DFT (PBEsol) predicts that Sr<sub>3</sub>Cr<sub>4</sub>O<sub>12</sub> (space group No. 229) has a calculated density of 5.33 g cm⁻³, an energy relative to the most stable decomposition products of 124 meV atom⁻¹ and a DOS(E<sub>F</sub>) of 0.22 per eV per atom.